We ran r2SCAN+rVV10 on the band of the C-H stretch of CH3 bonded to N (2 modes per cell) at the reacting site before the step O-H* + O-SiMe2(NMe2)* → (O)2SiMe2* + HNMe2 (earlier: SiMe2(NMe2)2 binds at O-H and loses NMe2 as HNMe2) on amorphous SiO2 surface with 4.1 OH groups per nm² (1.5 nm² surface cell) (remark: such values missed their lab check in r2SCAN+rVV10; one small patch, and a learned potential made the glass) and found that its harmonic band position averaged over modes with intensities as weights is 3047 cm-1, its Morse estimate of the anharmonic vibrational wave number is 2920 cm-1 and its harmonic frequency with H replaced by D is 2253 cm-1. We ran rev-vdW-DF2 on the band of the Ge-B stretch of BH2 bonded to Ge and Si (mixed with the Si-B stretch of BH2 bonded to Ge and Si; motion of the slab's own bonds; one mode per cell) at the reacting site after the step B2H6(g) → BH3* + BH3(g) (at the two atoms of one dimer (bare Si and bare Ge)) on otherwise H-covered Si(001)-2×1 (2.4 nm² cell) (remark: the product may have lower forms) and found that its ν̃_harm is 482 cm-1.